{"compound": "CrLaOSe2", "space_group": "#62", "method": "a test of r2SCAN's magnetic order (no splitting calculated)", "mean AM spin splitting at the HSE06 level [eV]": 0.000}
{"compound": "YbCrO3", "space_group": "Pnma", "method": "a study of an altermagnet's splitting in HSE06 (with r2SCAN's k-mesh correction)", "mean AM spin splitting at the HSE06 level [eV]": 0.016}
{"compound": "Mn3Cs2Te4", "space_group": "#72", "method": "a test of r2SCAN+rVV10's magnetic order (no splitting calculated)", "mean AM spin splitting at the HSE06 level [eV]": 0.000}
{"compound": "vanadium(III) bromide", "space_group": "#2", "method": "a test of r2SCAN+U+rVV10's magnetic order (no splitting calculated)", "mean AM spin splitting at the HSE06 level [eV]": 0.000}
{"compound": "manganese(II) fluoride", "space_group": "#41", "method": "a test of r2SCAN+U's magnetic order (no splitting calculated)", "mean AM spin splitting at the HSE06 level [eV]": 0.000}
{"compound": "iron(III) tantalate", "space_group": "#109", "method": "a study of an altermagnet's splitting in HSE06 (with r2SCAN+U's k-mesh correction)", "remark": "from a coarse k-mesh", "mean AM spin splitting at the HSE06 level [eV]": 0.119}
{"compound": "VBiO3", "space_group": "#14", "method": "a study of an altermagnet's splitting in HSE06 (with r2SCAN+U's k-mesh correction)", "remark": "from a coarse k-mesh", "mean AM spin splitting at the HSE06 level [eV]": 0.043}
{"compound": "iron antimonate", "space_group": "#14", "method": "a test of r2SCAN+U's magnetic order (no splitting calculated)", "mean AM spin splitting at the HSE06 level [eV]": 0.000}
{"compound": "Ca2RuO4", "space_group": "Pbca", "method": "HSE06 hybrid DFT", "mean AM spin splitting at the HSE06 level [eV]": 0.000}
{"compound": "Nb2Ni5O10", "space_group": "#65", "method": "a study of an altermagnet's splitting in HSE06 (with r2SCAN+U's k-mesh correction)", "remark": "from a coarse k-mesh", "mean AM spin splitting at the HSE06 level [eV]": 0.017}
{"compound": "Cu3GdBa2O6", "space_group": "#123", "method": "a test of r2SCAN's magnetic order (no splitting calculated)", "mean AM spin splitting at the HSE06 level [eV]": 0.000}
{"compound": "Cr2OF5", "space_group": "#119", "method": "a test of r2SCAN+U's magnetic order (no splitting calculated)", "mean AM spin splitting at the HSE06 level [eV]": 0.000}
{"compound": "CuSeO4·H2O", "space_group": "#2", "method": "a test of r2SCAN's magnetic order (no splitting calculated)", "mean AM spin splitting at the HSE06 level [eV]": 0.000}
{"compound": "γ-cobalt orthosilicate", "method": "a test of r2SCAN+U's magnetic order (no splitting calculated)", "mean AM spin splitting at the HSE06 level [eV]": 0.000}
{"compound": "TaNiBa2O6", "space_group": "#225", "method": "a test of r2SCAN+U's magnetic order (no splitting calculated)", "mean AM spin splitting at the HSE06 level [eV]": 0.000}
{"compound": "copper(II) chloride", "space_group": "#88", "method": "a test of r2SCAN+rVV10's magnetic order (no splitting calculated)", "mean AM spin splitting at the HSE06 level [eV]": 0.000}